DFT results

According to r²SCAN on HSE06 geometries, a magnesium–carbon defect pair (Mg_Si–C_Si) in 4H-silicon carbide (4H polytype, charge +1, spin 3/2, on the hexagonal site of Si and the quasi-cubic site of Si, about Cs symmetry, nucleus: Si with 4 C at 1.87 to 1.88 Å, 1.87 Å from the atom with the most spin) (remark: the isotropic part lacks core polarization) has an isotropic ²⁹Si hyperfine parameter A_iso of 10.5 MHz and an anisotropic ²⁹Si hyperfine constant b (A∥ = a + 2b) of 0.21 MHz.